DFT results

LiC2O2 (space group C2/m) by r2SCAN meta-GGA → minimum C–O interatomic distance 1.25 Å, minimum Li–O interatomic distance 1.94 Å
ZnBeSi2P4 (space group I-4) by r2SCAN meta-GGA → mh* (ab plane) 0.46 m_0, hole eff. mass (c direction) 0.45 m_0